DFT results

RPBE//rev-vdW-DF2 predicts that the reaction Al(Me-amd)(CH3)2* → Al(CH3)2* + Me-amd* on Ru(10-11) (Me-amd: N,N'-dimethylacetamidinate) has an energy barrier for the surface reaction from the adsorbed initial state of 0.37 eV and a transition-state energy referenced to the vapour-phase reactant of -0.05 eV.
r2SCAN+rVV10//rev-vdW-DF2 gives the surface reaction CH3CH2C(O)CCCHCHC_ads → CH3CH2C(C)O_ads + CCHCHC_ads over Mo(321) (remark: the same calculation in rev-vdW-DF2 missed its lab check) an energy barrier for the surface reaction from the adsorbed initial state of 0.99 eV.